Within PET-OMat-S (machine-learned potential), Rb$_{2}$PbTe$_{2}$ (Ibam) (remark: without LO-TO splitting) is found to have a highest optical phonon frequency at Γ of 108 cm⁻¹.
Rh4PdSi2 (R-3m) was studied in MACE-MPA-0 (machine-learned potential) (remark: without LO-TO splitting), where its highest optical phonon frequency at Γ equals 307 cm⁻¹.